Computed values

We ran r2SCAN shifted to the HSE06 gap on Cs$_{2}$Ni$_{2}$PaS$_{4}$ [#12] and found that its refractive index extrapolated to infinite wavelength is 3.20, its ε$_{inf}$ is 10.2, its refractive index at 589 nm is 2.92, its long-wavelength birefringence is 1.103, its optical birefringence at 589 nm is 0.806 and its absorption threshold for vertical transitions at α = 1 μm⁻¹ is 0.90 eV.
We ran r2SCAN shifted to the HSE06 gap on NaCm(SO$_{4}$)$_{2}$ [#2] and found that its refractive index extrapolated to infinite wavelength is 1.64, its ε$_{inf}$ is 2.70, its refractive index at 589 nm is 1.66, its long-wavelength birefringence is 0.035, its optical birefringence at 589 nm is 0.036 and its reciprocal dispersive power is 85.